compound, space group, case, functional, remark, formation energy E_f [eV]
Hf5ZrN4O6, Cm, "neutral point defect V_Hf (site 4 of 5), 32-atom cell, from the pure elements", r2SCAN, doubtful, 14.00
Li2PdTeO6, R3, "neutral point defect Te_Pd, 40-atom cell, from the pure elements", SevenNet-l3i5 (machine-learned potential), -, -1.92
Sr2IrInO6, C2/m, "neutral O vacancy (4-fold site), 30-atom cell, from the pure elements", MACE-MPA-0 (machine-learned potential), -, 3.02
LaPt2ZnSi, P4/nmm, "neutral point defect Pt_Si, 30-atom cell, from the pure elements", r2SCAN, -, 0.67
Pb2AlTaO6, R-3, "neutral point defect V_O, 40-atom cell, from the pure elements", BLYP, doubtful: it includes the strain energy of another functional's geometry, 5.62
ZrTiCSe, P6_3mc, "neutral point defect Ti_i, 32-atom cell, from the pure elements", MS0, doubtful: it includes the strain energy of another functional's geometry, 4.43
LiZrRhSn, F-43m, "neutral Sn vacancy, 32-atom cell, from the pure elements", rev-vdW-DF2, doubtful: it includes the strain energy of another functional's geometry, 4.41
CaCu6O8, Fm-3m, "neutral point defect V_Cu, 30-atom cell, from the pure elements", HSE06, doubtful: it includes the strain energy of another functional's geometry, 2.27
Sc3Zr5N8, R-3m, "neutral Zr vacancy (site 2 of 3), 32-atom cell, from the pure elements", OFR2, doubtful: it includes the strain energy of another functional's geometry, 3.94
Na3AlAs2, Ibam, "neutral point defect V_As, 48-atom cell, from the pure elements", HSE06, -, 3.07
Mg3RhPt2In3, P31m, "neutral point defect Pt_Rh, 54-atom cell, from the pure elements", r2SCAN, doubtful: it includes the strain energy of another functional's geometry, -0.35
Ti2FeRh2CuAl2, P-4m2, "neutral Ti-on-Rh antisite (site 1 of 2), 32-atom cell, from the pure elements", r2SCAN, -, 2.30
SnGeIn4Se8, R3m, "neutral point defect Sn_In (6-fold site), 28-atom cell, from the pure elements", r2SCAN, -, 0.76
Hf3ZrC4, Pm-3m, "neutral Zr-on-Hf antisite, 64-atom cell, from the pure elements", TM, doubtful: it includes the strain energy of another functional's geometry, 0.18
InGa5Te3Se3, -, "neutral point defect Te_Ga (site 5 of 5) in a sheet, 36-atom cell, from the pure elements", HSE06, doubtful: it includes the strain energy of another functional's geometry, 2.62
Sc2InN3, P4/mmm, "neutral point defect V_N (next to 4 In and 2 Sc), 48-atom cell, from the pure elements", SevenNet-0 (machine-learned potential), -, 1.97